Calculated properties

PtAgCuAl9 (P4mm), neutral C interstitial, 48-atom cell, from the pure elements | HSE (remark: doubtful: it includes the strain energy of another functional's geometry) | E_f: 1.41 eV
AlIn2Sb3 (Cmc2_1), (010) face, t_film = 9.1 Å | r²SCAN (remark: doubtful) | density of electronic states g(E) within roughly 0.2 eV on either side of the Fermi level: 0.381 states/eV per atom
α-B2Mo (P6/mmm), Zr dopant on a Mo site (Zr(Mo)), 1/18 substitution | PET-MAD-S 1.6 (machine-learned potential) | energy of substitution: -2.58 eV
MgTlY (P-62m), (10-10) face, t_film = 12.9 Å | GGA-PBEsol | calculated bandgap energy: 0.00 eV
PdPt2Zn3Zr3 (P31m), Al dopant on a Zn site (Al(Zn)), 1/9 substitution | TM (remark: doubtful: it includes the strain energy of another functional's geometry) | energy of substitution: -0.65 eV
ordered Ba0.5Ca0.5Ni2Ge (P-6m2), Mn dopant on a Ni site (Mn(Ni)) (6-fold site), 1/16 substitution | GGA-PBEsol | energy of substitution: 0.91 eV
Mg3Sc2SiO8 (Cm), neutral Mg-on-Sc antisite (site 1 of 2), 28-atom cell, from the pure elements | HSE | E_f: 5.59 eV
Ga4Zr5 (P6_3/mcm), Ta dopant on a Zr site (Ta(Zr)) (14-fold site), 1/20 substitution | HSE | energy of substitution: 0.44 eV
Ga3In4P7 (R3m), As dopant on a P site (As(P)) (site 7 of 7), 1/21 substitution | DFT-LDA (remark: doubtful: it includes the strain energy of another functional's geometry) | energy of substitution: 0.09 eV
As3Ga5InP3 (P3m1) | r²SCAN | calculated largest Eg near the Fermi energy: 0.668 eV | calculated ε(lowest unoccupied) − ε(highest occupied): 0.668 eV
Ca2CoO6W (Fm-3m) | PET-OMat-S (machine-learned potential) | shear modulus (VRH average): 64.46 GPa | Hill-averaged Young's modulus: 168.9 GPa | elastic tensor component C11: 246.7 GPa | elastic tensor component C12: 99.48 GPa | elastic tensor component C44: 58.99 GPa | maximum zone-centre vibrational frequency of the computational cell: 877.2 cm⁻¹
HfNb2S8Sn (P2/m), neutral Sn on the S site (Sn(S)) (next to 1 Nb and 2 Sn), 24-atom cell, μi = μi(pure element) | HSE06+D3(BJ) (remark: doubtful: it includes the strain energy of another functional's geometry) | E_f: 1.20 eV
4H-SZn, Zr dopant on a Zn site (Zr(Zn)) (site 2 of 2), 1/16 substitution | PBE0 | calculated largest Eg near the Fermi energy: 2.548 eV | calculated ε(lowest unoccupied) − ε(highest occupied): 0.909 eV | net spin magnetisation per cell: 1.999 μ_B | maximum atom-resolved spin moment: 1.183 μ_B [experiment: undoped SZn (4H, P63mc): band gap 3.85 eV]
NiPZr4 (P4/mcc) | GGA-PBEsol | ΔHf: -0.72 eV per atom
ordered Cd0.25Zn0.75Se0.5Te0.5 (Cm) | Stillinger-Weber (force field) | bulk modulus B: 64 GPa
MgNi2Zr, (010) surface slab, thickness ≈ 10 Å, indices referred to the ordered cell, In substituted for the outermost Mg | GGA-PBEsol | work function Φ: 4.15 eV
CCdN2 (I-42d) | r2SCAN+D3(BJ) | calculated Eg^dir: 3.206 eV
Ga2Al3P5 (Cm) | N12 | cell volume per atom: 19.8 Å^3/atom
N3Sc2Y (Cmcm), S dopant on a N site (S(N)) (next to 4 Sc and 1 Y), 1/18 substitution | r2SCAN+SOC | energy of substitution: 0.99 eV
Li3CuCl4 (R3m) | HISS | calculated bandgap energy: 4.40 eV
ordered Hf0.5Zr0.5Sb0.5As0.5 (P-3m1), (11-20) face, t_film = 5.8 Å | rev-vdW-DF2 (remark: doubtful: it includes the strain energy of another functional's geometry) | surface energy per unit area: 1.60 J/m²
CoFeNi2 (P4/mmm), neutral vacancy on the Ni sublattice (V(Ni)), 32-atom cell, μi = μi(pure element) | GGA-PBEsol | E_f: 2.20 eV
AgCu4Ni (P-3m1) | vdW-DF-C09 | density of electronic states g(E) within roughly 0.2 eV on either side of the Fermi level: 0.464 states/eV per atom | spin polarisation near the Fermi level: -10.83 % | maximum atom-resolved spin moment: 0.190 μ_B
BaO3Zr (Imma) | GGA-PBEsol | maximum zone-centre vibrational frequency of the computational cell: 790.0 cm⁻¹